Q: What does optB88-vdW//rev-vdW-DF2 give for Cu(hfac)2 adsorbed on Al/Cu-terminated θ-CuAl2(101) (hfac: hexafluoroacetylacetonate) (remark: the same calculation in rev-vdW-DF2 missed its lab check on binding energies; a bond is so stretched that an adsorbate may be little more than its pieces; some starts fell apart, so it may be short-lived)?
A: The harmonic free energy of adsorption at 10 Pa and 200 °C is -2.81 eV, the harmonic free energy of adsorption at 10 Pa and 300 °C is -2.52 eV and the harmonic free energy of adsorption at 10 Pa and 400 °C is -2.23 eV.

Task: estimate the RPBE//rev-vdW-DF2 result for HCHO* on Rh(100) (remark: the same calculation in rev-vdW-DF2 missed its lab check on binding energies).
Answer: harmonic free energy of adsorption at 10 Pa and 200 °C 0.63 eV, harmonic free energy of adsorption at 10 Pa and 300 °C 0.89 eV and harmonic free energy of adsorption at 10 Pa and 400 °C 1.15 eV